C28H24N2O4S4 (P-1), P = 2 GPa / HSE06+D3(BJ) / average electron effective mass: 1.64 m0
Fr4K2ICl5 (P-3m1), P = 2 GPa / DFT-PBEsol / average electron effective mass: 0.38 m0
8H-zinc sulphide, -1.2% equibiaxial strain in (11-20) / DFT-PBEsol / average electron effective mass: 0.17 m0; vs lab value: unstrained ZnS (phase not stated): electron mass = 0.28 m_e (300 K)
MoSeTe (Cm), -0.5% equibiaxial strain in (100) / DFT (LDA) (remark: doubtful) / average electron effective mass: 0.52 m0
FrLiHgS2 (I-4m2) / DFT-r2SCAN / average electron effective mass: 0.21 m0
Na4In4As3P (P1) / DFT-PBEsol (remark: doubtful: the gap is so narrow that the bands may be inverted) / average electron effective mass: 0.09 m0
GaAl5P4As2 (Cm), -1% equibiaxial strain in (001) / DFT-PBEsol / average electron effective mass: 0.40 m0
ZnGa2SnN4 (Pm) / r2SCAN+rVV10 / average electron effective mass: 0.11 m0
R-niobium(V) oxide, (010) plane strained biaxially by +2%, remaining dimensions unchanged / TASK / average electron effective mass: 0.77 m0; vs lab value: unstrained Nb2O5 (phase not stated): electron mass = 3 m_e (density-of-states)
Li2YAsO4 (P2/m) / DFT-PBEsol (remark: doubtful) / average electron effective mass: 0.58 m0
Ca4Cd2As2BiSb (Cm), at the lattice parameters of Ca4Mg2As2BiSb / DFT-r2SCAN / average electron effective mass: 0.14 m0
Rb3CoH6 (Fm-3m), +2.4% equibiaxial strain in (111) / DFT-PBEsol / average electron effective mass: 0.68 m0
tristrontium tungstate (C2/m) / MVS / average electron effective mass: 1.00 m0
LaMnSbO6 (P312), P = 6 GPa / DFT-HSE06 (remark: doubtful) / average electron effective mass: 1.85 m0
Bi4Se7S (Cm), uniaxial strain ∥ [010]: -2.4%, transverse dimensions constant / rev-vdW-DF2 / average electron effective mass: 0.23 m0
NiCr2SnO6 (R3) / DFT-PBEsol / average electron effective mass: 3.48 m0
arsenic(III) sulfide (P-1), [010] axis strained uniaxially by +1.5% / r2SCAN+D3(BJ) (remark: doubtful) / average electron effective mass: 0.93 m0
Cu3TaS3Te (R3m), [1-100] axis strained uniaxially by +1% / DFT-HSE06 (remark: doubtful) / average electron effective mass: 1.08 m0
C8H7ClO2Ru (P-1) / r2SCAN+D3(BJ) (remark: doubtful: the cell isn't fully relaxed) / average electron effective mass: 3.27 m0
W3Se2Te4 (P3m1), -1.6% uniaxial strain along [1-100] / rev-vdW-DF2 / average electron effective mass: 0.46 m0
15R-SiC (R3m), -0.8% uniaxial strain along [1-100] / DFT-PBEsol / average electron effective mass: 0.34 m0; vs lab value: unstrained SiC (15R, R3m): electron mass = 1 m_e
beta-PbO (Pbcm), at 2 GPa / rev-vdW-DF2 / average electron effective mass: 0.28 m0
CH3PbNO (Pnma) / r2SCAN+rVV10 / average electron effective mass: 0.88 m0
RaCaScSbO6 (F-43m) / DFT-HSE06 / average electron effective mass: 0.37 m0